DFT results

At the optB88-vdW//rev-vdW-DF2 level, scission of surface-bound HCOOH into surface-bound HCO and OH on Mo(110) predosed with O to 10.7 atoms/nm² (supercell area of 1.12 nm²) (remark: the same calculation in rev-vdW-DF2 missed its lab check on clean surfaces' barriers; the layer has a lower arrangement that the search missed; the barrier may be far too high, as the path may not begin at the reactant's lowest pose; counts from the reactant's rearranged layer; the top may be too high, as its layer is in a higher form than the reactant's; any barrier to entering the layer is left out) shows an E$_{TS}$ relative to the gas-phase reactant of -0.32 eV. At the rev-vdW-DF2 level, the reaction CH3CHCH2* → CH2CHCH2* + H* on Rh(111) precovered with 4.0 CH3C per nm² (1.01 nm² cell) (remark: this method missed its lab check on clean surfaces' barriers; any barrier to entering the layer is left out) shows an E$_{TS}$ relative to the gas-phase reactant of -0.68 eV. According to RPBE//rev-vdW-DF2, dissociation of adsorbed Si$_2$H$_6$ into 2 adsorbed SiH$_3$ on the Si-terminated tetragonal MoSi$_2$(112) surface (remark: DFT didn't follow the whole path) has an E$_{TS}$ relative to the gas-phase reactant of 0.94 eV. According to optB88-vdW//rev-vdW-DF2, the reaction AlCpI2* → AlCpI* + I* on Al-terminated θ-CuAl2(001) (remark: the same calculation in rev-vdW-DF2 missed its lab check; the top lies below the separated reactants or products) has an E$_{TS}$ relative to the gas-phase reactant of -2.08 eV. At the RPBE//rev-vdW-DF2 level, the reaction SiCl2I2* → SiClI2* + Cl* on Si-terminated PtSi(011) (axes b < a < c) (remark: further bonds break past the saddle) shows an E$_{TS}$ relative to the gas-phase reactant of 0.85 eV. According to r2SCAN+rVV10//rev-vdW-DF2, the reaction Ir(MeCp)(chd)* → Ir(cyclo[CH2CHCHCHCHCH])(MeCp)* + H* on Ir(111) precovered with 7.4 O per nm² (1.61 nm² cell, chd: 1,3-cyclohexadiene) (remark: the same calculation in rev-vdW-DF2 missed its lab check on clean surfaces' barriers; any barrier to entering the layer is left out) has an E$_{TS}$ relative to the gas-phase reactant of -1.06 eV. According to RPBE//rev-vdW-DF2, CH$_3$CH$_2$CH$_3$* ⟶ CH$_3$CH$_2$CH$_2$* + H* at the Al-terminated (110) facet of γ-phase TiAl has an E$_{TS}$ relative to the gas-phase reactant of 1.85 eV. According to rev-vdW-DF2, the reaction Ru(acac)2(CO)2* → Ru(acac)2(CO)* + CO* on Ru(0001) precovered with 7.5 H per nm² (1.59 nm² cell, acac: acetylacetonate) (remark: this method missed its lab check on clean surfaces' barriers; any barrier to entering the layer is left out) has an E$_{TS}$ relative to the gas-phase reactant of -2.39 eV. At the optB88-vdW//rev-vdW-DF2 level, I loss from SiI$_3$N(C(CH$_3$)(NCH$_3$))(CH$_3$)* to give SiI$_2$N(C(CH$_3$)(NCH$_3$))(CH$_3$)* + I* on the Co/Si-terminated (100) facet of CoSi (remark: the same calculation in rev-vdW-DF2 missed its lab check; the saddle is mainly another motion than the bond's breaking; the top lies below the separated reactants or products) shows an E$_{TS}$ relative to the gas-phase reactant of -2.04 eV. At the RPBE//rev-vdW-DF2 level, bond scission in SiH$_3$N(C(CH$_3$)(NCH(CH$_3$)$_2$))(CH(CH$_3$)$_2$)* giving iPr-amd* + SiH$_3$* on NiSi(111) with mixed Ni/Si termination (iPr-amd: N,N'-diisopropylacetamidinate) shows an E$_{TS}$ relative to the gas-phase reactant of 1.51 eV. At the RPBE//rev-vdW-DF2 level, the reaction SiFI3* → SiI3* + F* on Si-terminated MnP-type RhSi(011) (axes b < a < c) (remark: the path may rise further; only an estimate, as no saddle converged; a reactant or product has no intact minimum; further bonds break past the saddle) shows an E$_{TS}$ relative to the gas-phase reactant of 0.79 eV. At the rev-vdW-DF2 level, the reaction SiH2Cl2* → SiH2Cl* + Cl* on Si-terminated CoSi2(111) precovered with 6.3 CH2CHCH2 per nm² (supercell area of 1.12 nm²) (remark: this method missed its lab check on clean surfaces' barriers; the layer rearranges into a higher form than its reference, and a lower one may exist; the search may have missed a lower arrangement of the layer; only an estimate, as no saddle converged) shows an E$_{TS}$ relative to the gas-phase reactant of 6.46 eV.